When the fcc Ir(111)/hcp Ru(0001)/fcc Ir(111) junction with 7 atomic layers of Ru (listed from the bottom up, strained by up to 0.4%, close-packed rows parallel, the two leads twinned) is calculated with r²SCAN (remark: an idealized interface), the interplanar spacing across the interface between Ru and the upper Ir is 2.17 Å and the minimum Ru–Ir distance between the Ru and the top Ir is 2.68 Å. When interstitial H near the interface of amorphous Al2O3 on β-Ga2O3(-201) (4.7 Å into the amorphous Al2O3 from interface 1, bonded to 1 O at charge +1, bonded to 2 Al at charge -1) is calculated with TASK (remark: one site in one model; its depth differs with its charge; the same calculation in HSE06 missed its lab check), the U_eff (q = 0) is -3.47 eV.